{"formula": "wurtzite beryllium telluride", "case": "under biaxial strain of -1.2% in the (0001) plane", "xc": "SevenNet-l3i5 (machine-learned potential)", "energy relative to the unstrained cell [meV/atom]": 2.401, "mean in-plane stress, positive in tension [GPa]": -1.432}
{"formula": "CuAlC2O6", "sg": "R-3", "case": "-1.5% biaxial strain in the (0001) plane", "xc": "DFT (PBEsol)", "energy relative to the unstrained cell [meV/atom]": 3.793, "mean in-plane stress, positive in tension [GPa]": -4.550}
{"formula": "Si₂C₃", "sg": "I4̄m2", "case": "+2.4% [001] uniaxial strain, lateral dimensions fixed", "xc": "GFN1-xTB (tight binding)", "energy relative to the unstrained cell [meV/atom]": 7.562, "uniaxial stress, positive in tension [GPa]": 9.982}
{"formula": "SnSi4Ge5", "sg": "Cm", "case": "+1.5% uniaxial strain along [010]", "xc": "GFN1-xTB (tight binding)", "energy relative to the unstrained cell [meV/atom]": 1.504, "uniaxial stress, positive in tension [GPa]": 1.350}
{"formula": "In₄Ga₄S₃Se₅", "sg": "P3m1", "case": "shear strain of +2.25% between the [11̄00] and [0001] directions", "xc": "PET-OMat-S+D3(BJ) (machine-learned potential)", "energy relative to the unstrained cell [meV/atom]": 0.327, "shear stress [GPa]": 0.180}
{"formula": "TiWN", "sg": "P3m1", "case": "ε_[0001] = +3%, uniaxial", "xc": "PET-OMAD-S (machine-learned potential)", "energy relative to the unstrained cell [meV/atom]": 8.539, "uniaxial stress, positive in tension [GPa]": 7.777}
{"formula": "zinc-blende BeS", "sg": "F-43m", "case": "-3% uniaxial strain along [001]", "xc": "PET-OMAD-S (machine-learned potential)", "energy relative to the unstrained cell [meV/atom]": 4.471, "uniaxial stress, positive in tension [GPa]": -3.289}
{"formula": "MgCd₂ZnO₄", "sg": "Amm2", "case": "under biaxial strain of -1.2% in the (001) plane", "xc": "MACE-MPA-0 (machine-learned potential)", "energy relative to the unstrained cell [meV/atom]": 0.997, "mean in-plane stress, positive in tension [GPa]": -0.924}
{"formula": "LiCrRu₂", "sg": "Fm3̄m", "case": "under biaxial strain of +1% in the (001) plane", "xc": "PET-MAD-S 1.6 (machine-learned potential)", "energy relative to the unstrained cell [meV/atom]": 2.971, "mean in-plane stress, positive in tension [GPa]": 3.951}
{"formula": "CuAu-ordered Ga₀.₅Al₀.₅As", "sg": "P4̄m2", "case": "biaxially strained by +2% in the (001) plane, cell otherwise fixed", "xc": "PET-OMat-S (machine-learned potential)", "energy relative to the unstrained cell [meV/atom]": 8.230, "mean in-plane stress, positive in tension [GPa]": 2.672}
{"formula": "InAlO₃", "sg": "R3c", "case": "under biaxial strain of +4.5% in the (112̄0) plane", "xc": "PET-MAD-S 1.6+D3(BJ) (machine-learned potential)", "energy relative to the unstrained cell [meV/atom]": 40.63, "mean in-plane stress, positive in tension [GPa]": 13.22}
{"formula": "Pt2Mo-type VNi₂", "case": "under biaxial strain of -1.5% in the (010) plane", "xc": "MEAM (force field)", "remark": "doubtful: it relaxed to a cell whose proportions differ from the given one's by over 8%", "energy relative to the unstrained cell [meV/atom]": 9.037, "mean in-plane stress, positive in tension [GPa]": -8.128}
{"formula": "Cs₂LiInCl₆", "sg": "P4/mmm", "case": "ε_[110] = +1.2%, uniaxial", "xc": "PET-MAD-S 1.6+D3(BJ) (machine-learned potential)", "energy relative to the unstrained cell [meV/atom]": 0.527, "uniaxial stress, positive in tension [GPa]": 0.499}
{"formula": "wurtzite aluminium antimonide", "case": "under biaxial strain of -0.5% in the (112̄0) plane", "xc": "r²SCAN+D4", "energy relative to the unstrained cell [meV/atom]": 0.565, "mean in-plane stress, positive in tension [GPa]": -0.601}
{"formula": "MoPt₂Si₃", "sg": "Pmc2₁", "case": "ε_[100] = +3%, uniaxial", "xc": "PET-OMat-S (machine-learned potential)", "energy relative to the unstrained cell [meV/atom]": 7.673, "uniaxial stress, positive in tension [GPa]": 5.622}
{"formula": "γ-trisilicon tetranitride", "case": "under biaxial strain of -0.75% in the (001) plane", "xc": "MACE-MPA-0 (machine-learned potential)", "energy relative to the unstrained cell [meV/atom]": 1.973, "mean in-plane stress, positive in tension [GPa]": -4.980}
{"formula": "NbVO₅", "sg": "Cm", "case": "under biaxial strain of -1.2% in the (001) plane", "xc": "PET-MAD-S 1.6 (machine-learned potential)", "energy relative to the unstrained cell [meV/atom]": 3.514, "mean in-plane stress, positive in tension [GPa]": -3.499}
{"formula": "zinc-blende CuCl", "sg": "F-43m", "case": "+4.5% uniaxial strain along [110], other dimensions held", "xc": "GFN1-xTB (tight binding)", "energy relative to the unstrained cell [meV/atom]": 10.52, "uniaxial stress, positive in tension [GPa]": 3.548}
{"formula": "ordered W₀.₅Mo₀.₅S₂", "case": "2D sheet, under an in-plane biaxial strain of -0.75%", "xc": "Stillinger-Weber (force field)", "energy relative to the unstrained cell [meV/atom]": 1.462, "mean in-plane stress, positive in tension [N/m]": -1.131}
{"formula": "Cu₂InAlTe₄", "sg": "I4̄", "case": "ε_[110] = +1.2%, uniaxial", "xc": "PET-OMAD-S (machine-learned potential)", "energy relative to the unstrained cell [meV/atom]": 0.693, "uniaxial stress, positive in tension [GPa]": 0.676}
{"formula": "K₅CuSb₂", "sg": "R3̄m", "case": "biaxially strained by +2.4% in the (0001) plane, cell otherwise fixed", "xc": "DFT (PBEsol)", "energy relative to the unstrained cell [meV/atom]": 5.392, "mean in-plane stress, positive in tension [GPa]": 0.974}
{"formula": "ordered CdS₀.₈Se₀.₂", "sg": "Cm", "case": "biaxially strained by +3% in the (010) plane, cell otherwise fixed", "xc": "Stillinger-Weber (force field)", "energy relative to the unstrained cell [meV/atom]": 20.31, "mean in-plane stress, positive in tension [GPa]": 4.020}
{"formula": "Zn₄SnSiO₈", "sg": "I4̄", "case": "under biaxial strain of -1% in the (110) plane", "xc": "rigid-ion Morse (force field)", "energy relative to the unstrained cell [meV/atom]": 1.385, "mean in-plane stress, positive in tension [GPa]": -1.790}
{"formula": "CuSb₄AlTe₈", "sg": "C2/m", "case": "+2% [010] uniaxial strain, lateral dimensions fixed", "xc": "rev-vdW-DF2", "energy relative to the unstrained cell [meV/atom]": 2.345, "uniaxial stress, positive in tension [GPa]": 1.265}
{"formula": "beta-quartz silicon(IV) oxide", "case": "ε_[11̄00] = -2.4%, uniaxial", "xc": "DFT (PBEsol)", "energy relative to the unstrained cell [meV/atom]": 3.180, "uniaxial stress, positive in tension [GPa]": -2.819}
{"formula": "LiNbO3-type zinc metagermanate", "sg": "R3c", "case": "under biaxial strain of -1% in the (101̄0) plane", "xc": "rigid-ion Morse (force field)", "energy relative to the unstrained cell [meV/atom]": 2.681, "mean in-plane stress, positive in tension [GPa]": -4.576}
{"formula": "chalcopyrite CGSe", "sg": "I4̄2d", "case": "ε_[110] = -1%, uniaxial", "xc": "DFT (PBEsol)", "energy relative to the unstrained cell [meV/atom]": 0.578, "uniaxial stress, positive in tension [GPa]": -0.867}
{"formula": "WMo₂S₄TeSe", "case": "2D sheet, under an in-plane biaxial strain of -1.5%", "xc": "PET-OMAD-S (machine-learned potential)", "energy relative to the unstrained cell [meV/atom]": 6.352, "mean in-plane stress, positive in tension [N/m]": -2.355}
{"formula": "GaTe", "case": "sheet, +1% uniaxial strain in its plane, at right angles to a shortest lattice vector", "xc": "PBEsol+D3(BJ)", "energy relative to the unstrained cell [meV/atom]": 0.738, "uniaxial stress, positive in tension [N/m]": 0.597}
{"formula": "perovskite-type rubidium niobate", "sg": "Amm2", "case": "under biaxial strain of +2% in the (001) plane", "xc": "PET-MAD-S 1.6 (machine-learned potential)", "energy relative to the unstrained cell [meV/atom]": 9.112, "mean in-plane stress, positive in tension [GPa]": 5.076}
{"formula": "In2Al2PBi3", "sg": "Pmm2", "case": "-2.4% biaxial strain in the (010) plane", "xc": "MACE-MPA-0 (machine-learned potential)", "energy relative to the unstrained cell [meV/atom]": 7.498, "mean in-plane stress, positive in tension [GPa]": -1.558}
{"formula": "ordered Ga₀.₅Al₁.₅O₃", "sg": "Cm", "case": "ε_[001] = +0.8%, uniaxial", "xc": "SevenNet-l3i5 (machine-learned potential)", "energy relative to the unstrained cell [meV/atom]": 0.531, "uniaxial stress, positive in tension [GPa]": 2.127}